Relaxed structures from a DFT study of the reaction O-SiH2(NHtBu)* + OH → O-SiH(NHtBu)* + H2O (hydrogen abstraction by a radical; following O-H* + SiH2(NHtBu)2 → O-SiH2(NHtBu)* + tBuNH2; the grafted Si is bonded to one O of the surface) on α-cristobalite SiO2(101) with 4.9 single silanols per nm²

They can include metastable forms, forms that only their symmetry keeps from distorting, and reference structures, such as a clean host or a free molecule. Many lattices were held, and may come from another functional. Learned potentials proposed many of the starting structures, and made any amorphous part.

A slab (4 C, 28 H, 1 N, 65 O and 33 Si atoms, net moment 1 μB), relaxed in r2SCAN+rVV10 with the first 40 atoms held:
131
Lattice="12.8567 0 0 -2.0524 12.6918 0 0 0 25" pbc="T T F"
H 7.08 2.814 6
H 3.353 5.987 6
H -0.375 9.16 6
H 8.755 12.333 6
H 1.73 0.184 6.474
H 10.859 3.357 6.474
H 7.132 6.53 6.474
H 3.405 9.703 6.474
O 5.86 1.102 7.332
O 2.133 4.275 7.332
O 11.262 7.448 7.332
O 7.535 10.621 7.332
Si 6.589 2.542 7.355
Si 2.862 5.715 7.355
Si -0.866 8.888 7.355
Si 8.264 12.061 7.355
Si 2.254 0.294 7.843
O 9.266 0.518 7.774
Si 11.383 3.467 7.843
O 5.539 3.691 7.774
Si 7.656 6.64 7.843
O 1.812 6.864 7.774
Si 3.929 9.813 7.843
O 10.942 10.037 7.774
O 0 2.816 7.898
O 9.129 5.989 7.898
O 5.402 9.162 7.898
O 1.675 12.335 7.898
Si 5.232 0.017 8.345
O 2.383 1.84 8.29
Si 1.505 3.19 8.345
O 11.512 5.013 8.29
Si 10.634 6.363 8.345
O 7.785 8.186 8.29
Si 6.907 9.536 8.345
O 4.058 11.358 8.29
O 7.806 2.577 8.414
O 4.078 5.75 8.414
O 0.351 8.923 8.414
O 9.48 12.096 8.414
Si 9.109 1.722 8.848
O 10.409 2.679 8.865
Si 5.378 4.891 8.855
O 6.679 5.849 8.866
Si 1.65 8.066 8.853
O 2.955 9.019 8.867
Si 10.776 11.238 8.852
O -0.773 12.189 8.867
O 5.269 0.636 9.835
O 1.538 3.834 9.823
O 10.669 7.013 9.819
O 6.9 10.161 9.836
O 8.939 1.152 10.348
O 10.534 10.672 10.345
O 5.188 4.308 10.351
O 1.445 7.497 10.353
O 0.12 2.13 11.223
O 9.17 5.36 11.198
Si 9.981 6.762 11.25
Si 4.599 0.384 11.278
Si 0.876 3.563 11.264
O 5.463 8.534 11.322
Si 6.264 9.945 11.301
O 1.754 11.664 11.251
O 3.579 1.598 11.593
O -0.165 4.751 11.602
O 8.973 7.974 11.585
O 5.273 11.171 11.656
Si 9.429 1.398 11.872
Si 5.663 4.513 11.888
Si 1.913 7.685 11.892
Si 11.056 10.846 11.868
O -0.331 10.205 12.006
O 10.889 0.768 12.136
O 7.142 3.913 12.131
O 3.383 7.062 12.123
O 9.555 2.968 12.228
O 5.769 6.081 12.26
O 2.033 9.24 12.314
O -1.66 12.405 12.277
O 5.749 0.415 12.42
Si 12.445 1.109 12.374
O 2.036 3.591 12.393
Si 8.684 4.321 12.35
O 11.133 6.744 12.387
Si 4.921 7.448 12.401
O 7.447 9.962 12.402
Si 1.188 10.623 12.367
Si 3.352 2.714 12.746
Si -0.404 5.879 12.742
O 8.357 0.661 12.824
O 4.622 3.715 12.837
O 0.865 6.879 12.829
Si 8.752 9.076 12.755
O 10.033 10.061 12.847
Si 5.067 12.32 12.779
O -0.174 1.812 13.827
O 8.912 5.021 13.807
O 1.326 11.323 13.82
O 5.057 8.055 13.909
H 9.818 4.977 14.148
H 0.734 1.768 14.163
O 3.006 1.975 14.156
O -0.749 5.158 14.162
H 5.956 8.215 14.229
O 8.407 8.332 14.16
O 4.936 11.648 14.235
H 3.351 1.08 14.28
H -0.406 4.266 14.296
H 8.706 7.421 14.266
H 1.935 10.848 14.457
H 3.618 9.402 14.852
H 1.791 7.794 15.232
H 0.634 9.126 15.409
N 3.163 10.081 15.469
Si 4.159 11.488 15.661
C 1.365 8.51 15.941
H 3.299 12.683 15.919
H 3.911 7.756 16.636
C 2.462 9.367 16.572
H 0.837 7.943 16.712
H 1.185 11.077 16.974
C 3.448 8.471 17.322
C 1.856 10.402 17.514
H 4.233 9.067 17.797
H 2.634 10.991 18.012
H 5.294 11.329 17.956
H 2.931 7.908 18.104
H 1.279 9.901 18.294
O 5.182 11.166 18.908
H 5.758 11.81 19.332

A slab (4 C, 26 H, 1 N, 64 O and 33 Si atoms, net moment 1 μB), relaxed in r2SCAN+rVV10 with the first 40 atoms held:
128
Lattice="12.8567 0 0 -2.0524 12.6918 0 0 0 25" pbc="T T F"
H 7.08 2.814 6
H 3.353 5.987 6
H -0.375 9.16 6
H 8.755 12.333 6
H 1.73 0.184 6.474
H 10.859 3.357 6.474
H 7.132 6.53 6.474
H 3.405 9.703 6.474
O 5.86 1.102 7.332
O 2.133 4.275 7.332
O 11.262 7.448 7.332
O 7.535 10.621 7.332
Si 6.589 2.542 7.355
Si 2.862 5.715 7.355
Si -0.866 8.888 7.355
Si 8.264 12.061 7.355
Si 2.254 0.295 7.843
O 9.267 0.518 7.774
Si 11.383 3.467 7.843
O 5.539 3.691 7.774
Si 7.656 6.64 7.843
O 1.812 6.864 7.774
Si 3.929 9.813 7.843
O 10.941 10.037 7.774
O 0 2.816 7.898
O 9.129 5.989 7.898
O 5.402 9.162 7.898
O 1.675 12.335 7.898
Si 5.232 0.017 8.345
O 2.383 1.84 8.29
Si 1.505 3.19 8.345
O 11.512 5.013 8.29
Si 10.634 6.363 8.345
O 7.785 8.186 8.29
Si 6.907 9.536 8.345
O 4.058 11.358 8.29
O 7.806 2.577 8.414
O 4.078 5.75 8.414
O 0.351 8.923 8.414
O 9.481 12.096 8.414
Si 9.097 1.717 8.857
O 10.408 2.666 8.867
Si 5.378 4.888 8.856
O 6.679 5.849 8.865
Si 1.654 8.07 8.851
O 2.954 9.027 8.867
Si 10.782 11.24 8.86
O -0.77 12.192 8.864
O 5.314 0.698 9.785
O 10.656 6.994 9.83
O 6.889 10.186 9.825
O 1.503 3.79 9.852
O 8.834 1.148 10.347
O 5.181 4.301 10.348
O 1.484 7.54 10.372
O 10.629 10.685 10.375
Si 4.576 0.531 11.184
O 1.692 11.815 11.193
O -0.012 2.219 11.336
Si 0.849 3.589 11.32
O 9.196 5.337 11.255
Si 9.981 6.756 11.274
O 5.467 8.539 11.295
Si 6.242 9.962 11.283
O 3.574 1.759 11.406
O -0.081 4.872 11.649
O 8.965 7.975 11.59
O 5.201 11.156 11.631
Si 9.336 1.337 11.878
Si 5.645 4.513 11.888
Si 1.934 7.784 11.907
Si 11.035 10.935 11.928
O 10.792 0.677 12.029
O 7.122 3.919 12.135
O 5.744 6.086 12.233
O 3.388 7.176 12.222
O -0.316 10.383 12.243
O 5.717 0.532 12.318
O 9.485 2.898 12.265
O 2.062 9.381 12.251
Si 1.233 10.745 12.298
O -1.729 12.493 12.314
Si 12.285 1.152 12.436
Si 8.671 4.288 12.386
O 11.131 6.786 12.412
Si 4.96 7.478 12.416
O 7.43 9.992 12.377
O 2.003 3.549 12.464
Si 3.356 2.698 12.719
Si 8.731 9.099 12.738
Si 4.94 12.316 12.731
O 4.599 3.733 12.849
Si -0.369 5.985 12.792
O 10.015 10.082 12.848
O 8.29 0.568 12.864
O 0.85 7.062 12.856
O 1.705 11.545 13.772
O 12.261 1.785 13.916
O 8.888 4.967 13.851
O 5.219 8.082 13.906
H 1.394 12.517 13.853
O 3.249 1.611 13.951
O 8.347 8.37 14.145
O 4.47 11.615 14.125
H 9.767 4.86 14.241
O -0.673 5.323 14.24
H 6.145 8.195 14.175
H 8.72 7.495 14.309
H 0.224 1.797 14.468
H -0.125 4.582 14.542
H 2.585 1.828 14.678
H 0.506 8.855 14.855
Si 3.096 11.242 14.901
H 3.827 9.06 14.954
H 2.276 7.084 15.113
N 3.082 9.639 15.335
C 0.709 9.199 15.874
H 0.463 10.265 15.941
H 2.725 12.239 15.906
C 2.458 7.432 16.133
C 2.164 8.924 16.261
H 3.5 7.217 16.391
H 0.034 8.667 16.549
H 1.814 6.861 16.806
C 2.418 9.386 17.697
H 2.216 10.456 17.807
H 3.458 9.202 17.978
H 1.769 8.85 18.395

A slab (4 C, 26 H, 1 N, 64 O and 33 Si atoms, net moment 1 μB), relaxed in r2SCAN+rVV10 with the first 40 atoms held:
128
Lattice="12.8567 0 0 -2.0524 12.6918 0 0 0 25" pbc="T T F"
H 7.08 2.814 6
H 3.353 5.987 6
H -0.375 9.16 6
H 8.755 12.333 6
H 1.73 0.184 6.474
H 10.859 3.357 6.474
H 7.132 6.53 6.474
H 3.405 9.703 6.474
O 5.86 1.102 7.332
O 2.133 4.275 7.332
O 11.262 7.448 7.332
O 7.535 10.621 7.332
Si 6.589 2.542 7.355
Si 2.862 5.715 7.355
Si -0.866 8.888 7.355
Si 8.264 12.061 7.355
Si 2.254 0.295 7.843
O 9.267 0.518 7.774
Si 11.383 3.467 7.843
O 5.539 3.691 7.774
Si 7.656 6.64 7.843
O 1.812 6.864 7.774
Si 3.929 9.813 7.843
O 10.941 10.037 7.774
O 0 2.816 7.898
O 9.129 5.989 7.898
O 5.402 9.162 7.898
O 1.675 12.335 7.898
Si 5.232 0.017 8.345
O 2.383 1.84 8.29
Si 1.505 3.19 8.345
O 11.512 5.013 8.29
Si 10.634 6.363 8.345
O 7.785 8.186 8.29
Si 6.907 9.536 8.345
O 4.058 11.358 8.29
O 7.806 2.577 8.414
O 4.078 5.75 8.414
O 0.351 8.923 8.414
O 9.481 12.096 8.414
Si 5.381 4.892 8.847
Si 1.654 8.065 8.848
Si 9.099 1.718 8.855
O 10.409 2.667 8.869
O 6.68 5.852 8.864
O 2.952 9.025 8.866
Si 10.787 11.238 8.86
O -0.776 12.203 8.865
O 5.2 0.716 9.792
O 1.521 3.807 9.838
O 10.661 7.008 9.823
O 6.907 10.188 9.821
O 5.21 4.294 10.335
O 1.482 7.456 10.334
O 8.858 1.148 10.35
O 10.663 10.671 10.375
Si 4.552 0.514 11.249
O 9.216 5.342 11.24
O 0.037 2.212 11.317
Si 0.857 3.611 11.291
Si 9.982 6.769 11.262
O 5.441 8.592 11.301
Si 6.248 9.996 11.281
O 1.735 11.774 11.265
O 3.525 1.706 11.613
O -0.153 4.838 11.587
O 8.961 7.979 11.583
O 5.243 11.215 11.605
Si 9.348 1.342 11.881
Si 5.689 4.563 11.858
Si 1.956 7.71 11.862
Si -1.753 10.89 11.925
O 10.815 0.687 12.055
O 7.148 3.935 12.145
O 5.831 6.141 12.152
O 3.416 7.092 12.161
O 2.078 9.289 12.158
O 5.773 0.592 12.295
O 9.515 2.906 12.257
O -0.267 10.355 12.27
O -1.713 12.461 12.312
Si 12.332 1.129 12.374
O 1.997 3.639 12.437
Si 8.699 4.297 12.377
O 11.135 6.804 12.399
Si 4.966 7.483 12.385
O 7.446 10.007 12.371
Si 1.313 10.688 12.396
Si -0.383 5.96 12.735
Si 8.741 9.11 12.728
Si 4.953 12.34 12.741
Si 3.365 2.829 12.784
O 4.609 3.854 12.821
O 0.879 6.964 12.812
O 10.042 10.071 12.837
O 8.325 0.583 12.884
O 12.497 1.843 13.837
O 8.944 4.976 13.84
O 1.778 11.293 13.823
O 5.196 8.039 13.897
O 8.367 8.387 14.141
O 4.488 11.621 14.105
H 9.859 4.954 14.158
O -0.711 5.245 14.164
H 6.118 8.175 14.164
O 3.295 2.176 14.261
H 8.732 7.508 14.301
H 2.66 1.469 14.416
H -0.205 4.454 14.381
H 12.196 1.345 14.603
H -0.364 12.441 14.833
Si 3.066 11.306 14.882
H 0.985 8.568 15.026
H 2.291 7.388 15.212
H 4.028 9.237 15.219
N 3.33 9.833 15.656
C 1.625 8.065 15.756
H 2.739 12.413 15.79
H 0.987 7.461 16.41
H 0.858 10.585 16.546
C 2.439 9.085 16.555
H 3.996 7.675 17.083
C 1.498 10.057 17.263
C 3.304 8.359 17.585
H 2.058 10.798 17.838
H 0.843 9.511 17.946
H 3.891 9.076 18.165
H 2.686 7.772 18.27

A slab (4 C, 26 H, 1 N, 64 O and 33 Si atoms, net moment 1 μB), relaxed in r2SCAN+rVV10 with the first 40 atoms held:
128
Lattice="12.8567 0 0 -2.0524 12.6918 0 0 0 25" pbc="T T F"
H 7.08 2.814 6
H 3.353 5.987 6
H -0.375 9.16 6
H 8.755 12.333 6
H 1.73 0.184 6.474
H 10.859 3.357 6.474
H 7.132 6.53 6.474
H 3.405 9.703 6.474
O 5.86 1.102 7.332
O 2.133 4.275 7.332
O 11.262 7.448 7.332
O 7.535 10.621 7.332
Si 6.589 2.542 7.355
Si 2.862 5.715 7.355
Si -0.866 8.888 7.355
Si 8.264 12.061 7.355
Si 2.254 0.295 7.843
O 9.267 0.518 7.774
Si 11.383 3.467 7.843
O 5.539 3.691 7.774
Si 7.656 6.64 7.843
O 1.812 6.864 7.774
Si 3.929 9.813 7.843
O 10.941 10.037 7.774
O 0 2.816 7.898
O 9.129 5.989 7.898
O 5.402 9.162 7.898
O 1.675 12.335 7.898
Si 5.232 0.017 8.345
O 2.383 1.84 8.29
Si 1.505 3.19 8.345
O 11.512 5.013 8.29
Si 10.634 6.363 8.345
O 7.785 8.186 8.29
Si 6.907 9.536 8.345
O 4.058 11.358 8.29
O 7.806 2.577 8.414
O 4.078 5.75 8.414
O 0.351 8.923 8.414
O 9.481 12.096 8.414
Si 9.097 1.717 8.856
O 10.407 2.666 8.867
Si 5.379 4.888 8.855
O 6.678 5.85 8.865
Si 1.655 8.069 8.851
O 2.954 9.028 8.867
Si 10.783 11.24 8.859
O -0.77 12.193 8.864
O 5.313 0.695 9.786
O 1.507 3.795 9.849
O 10.654 6.996 9.829
O 6.888 10.187 9.824
O 8.83 1.145 10.345
O 5.185 4.299 10.346
O 1.485 7.54 10.372
O 10.632 10.676 10.372
Si 4.574 0.535 11.186
O 1.687 11.821 11.2
O -0.02 2.229 11.323
Si 0.846 3.595 11.313
O 9.187 5.344 11.255
Si 9.976 6.761 11.273
O 5.455 8.547 11.292
Si 6.236 9.967 11.282
O 3.577 1.768 11.403
O -0.08 4.882 11.638
O 8.964 7.984 11.588
O 5.199 11.163 11.628
Si 9.334 1.338 11.874
Si 5.644 4.518 11.886
Si 1.932 7.786 11.909
Si 11.036 10.937 11.923
O 10.791 0.679 12.023
O 7.119 3.924 12.144
O 5.744 6.093 12.221
O 3.385 7.178 12.23
O 2.06 9.383 12.248
O 5.716 0.537 12.32
O 9.482 2.901 12.253
O -0.318 10.385 12.251
Si 1.232 10.747 12.302
O -1.726 12.499 12.29
Si 12.285 1.156 12.422
Si 8.67 4.29 12.385
O 11.125 6.789 12.411
Si 4.958 7.481 12.413
O 7.423 9.994 12.378
O 1.997 3.551 12.462
Si 3.353 2.706 12.715
Si 8.728 9.108 12.736
Si 4.939 12.322 12.731
O 4.591 3.746 12.846
Si -0.374 5.988 12.785
O 10.01 10.094 12.845
O 8.29 0.572 12.864
O 0.842 7.067 12.855
O 1.708 11.541 13.778
O 12.269 1.787 13.903
O 8.9 4.962 13.851
O 5.231 8.08 13.903
H 1.396 12.512 13.861
O 3.252 1.621 13.95
O 8.348 8.381 14.145
O 4.472 11.62 14.124
H 9.785 4.858 14.229
O -0.681 5.315 14.228
H 6.159 8.188 14.166
H 8.746 7.52 14.327
H 0.232 1.79 14.453
H -0.124 4.583 14.534
H 2.578 1.828 14.671
H 0.496 8.932 14.92
H 3.857 9.063 14.945
Si 3.102 11.236 14.902
H 2.227 7.103 15.05
N 3.102 9.631 15.325
C 0.747 9.229 15.942
H 2.73 12.225 15.915
C 2.458 7.412 16.072
H 0.534 10.299 16.058
H 3.503 7.165 16.282
C 2.206 8.905 16.262
H 0.082 8.692 16.623
H 1.828 6.833 16.752
C 2.527 9.311 17.703
H 3.574 9.096 17.934
H 2.354 10.38 17.856
H 1.896 8.763 18.408

A slab (4 C, 26 H, 1 N, 64 O and 33 Si atoms, net moment 1 μB), relaxed in r2SCAN+rVV10 with the first 40 atoms held:
128
Lattice="12.8567 0 0 -2.0524 12.6918 0 0 0 25" pbc="T T F"
H 7.08 2.814 6
H 3.353 5.987 6
H -0.375 9.16 6
H 8.755 12.333 6
H 1.73 0.184 6.474
H 10.859 3.357 6.474
H 7.132 6.53 6.474
H 3.405 9.703 6.474
O 5.86 1.102 7.332
O 2.133 4.275 7.332
O 11.262 7.448 7.332
O 7.535 10.621 7.332
Si 6.589 2.542 7.355
Si 2.862 5.715 7.355
Si -0.866 8.888 7.355
Si 8.264 12.061 7.355
Si 2.254 0.294 7.843
O 9.266 0.518 7.774
Si 11.383 3.467 7.843
O 5.539 3.691 7.774
Si 7.656 6.64 7.843
O 1.812 6.864 7.774
Si 3.929 9.813 7.843
O 10.942 10.037 7.774
O 0 2.816 7.898
O 9.129 5.989 7.898
O 5.402 9.162 7.898
O 1.675 12.335 7.898
Si 5.232 0.017 8.345
O 2.383 1.84 8.29
Si 1.505 3.19 8.345
O 11.512 5.013 8.29
Si 10.634 6.363 8.345
O 7.785 8.186 8.29
Si 6.907 9.536 8.345
O 4.058 11.358 8.29
O 7.806 2.577 8.414
O 4.078 5.75 8.414
O 0.351 8.923 8.414
O 9.48 12.096 8.414
Si 9.109 1.722 8.849
O 10.409 2.679 8.864
Si 5.378 4.891 8.854
O 6.679 5.849 8.866
Si 1.65 8.066 8.853
O 2.956 9.018 8.868
Si 10.776 11.238 8.852
O -0.773 12.189 8.867
O 5.269 0.633 9.837
O 1.54 3.834 9.823
O 10.672 7.012 9.819
O 6.9 10.158 9.837
O 8.94 1.152 10.349
O 10.533 10.671 10.345
O 5.187 4.308 10.351
O 1.445 7.497 10.353
O 0.122 2.129 11.222
O 9.169 5.36 11.195
Si 9.982 6.76 11.248
Si 4.602 0.38 11.282
Si 0.879 3.561 11.263
O 5.46 8.536 11.325
Si 6.264 9.944 11.303
O 1.756 11.662 11.256
O 3.583 1.596 11.595
O -0.163 4.749 11.602
O 8.976 7.973 11.584
O 5.278 11.173 11.657
Si 9.429 1.4 11.873
Si 5.662 4.513 11.887
Si 1.911 7.685 11.892
Si 11.056 10.845 11.867
O -0.331 10.203 12.004
O 10.889 0.771 12.139
O 7.141 3.914 12.131
O 3.38 7.059 12.124
O 9.556 2.97 12.229
Si 8.683 4.323 12.348
O 5.767 6.081 12.26
O 2.032 9.239 12.315
O -1.661 12.403 12.276
O 5.751 0.411 12.425
Si 12.446 1.109 12.374
O 2.037 3.588 12.394
O 11.132 6.739 12.387
Si 4.918 7.447 12.401
O 7.447 9.956 12.404
Si 1.186 10.622 12.371
Si 3.354 2.712 12.747
Si -0.403 5.876 12.741
O 8.357 0.665 12.825
O 4.623 3.714 12.839
O 0.862 6.88 12.829
Si 8.755 9.073 12.755
O 10.033 10.06 12.848
Si 5.071 12.319 12.785
O -0.169 1.813 13.826
O 8.911 5.027 13.805
O 1.314 11.315 13.827
O 5.053 8.052 13.911
H 9.817 4.98 14.145
H 0.742 1.769 14.157
O 3.006 1.976 14.159
O -0.745 5.153 14.162
H 8.696 7.402 14.244
H 5.951 8.231 14.222
O 8.419 8.324 14.16
O 4.949 11.644 14.239
H 3.363 1.087 14.291
H -0.412 4.255 14.286
H 1.943 10.85 14.457
H 3.628 9.429 14.829
H 1.904 7.737 15.242
H 0.69 9.022 15.374
N 3.164 10.096 15.451
Si 4.166 11.507 15.669
H 5.331 0.007 15.867
C 1.437 8.448 15.93
C 2.487 9.366 16.553
H 4.003 7.82 16.66
H 0.921 7.875 16.706
H 1.121 11.014 16.915
C 3.508 8.531 17.328
C 1.825 10.388 17.47
H 4.272 9.174 17.775
H 2.57 11.038 17.943
H 3.019 7.966 18.127
H 1.277 9.879 18.267
